WMoGe2Si2 (P4mm), Re substituting for W, 1 in 4; optB86b-vdW; density of states within about 0.4 eV of the Fermi level 0.192 states/eV per atom
Co12IrPd3 (P-6m2, no. 187); PBEsol; density of states within about 0.4 eV of the Fermi level 1.005 states/eV per atom; spin polarisation near the Fermi level -47.59 %; largest spin moment on one atom 1.826 μB; energy of mixing from IrCo3 and PdCo3 in the P-6m2 structure 16.07 meV/atom
TaWS3Se, sheet; r2SCAN (remark: doubtful); density of states within about 0.4 eV of the Fermi level 0.420 states/eV per atom
S5SeTi3, neutral vacant Ti site (next to 5 S and 1 Se) in a sheet, 27-atom cell; PBEsol (remark: doubtful: the average over energy may be far from the value at the Fermi level itself, and can even change the other way); density of states within about 0.4 eV of the Fermi level 0.076 states/eV per atom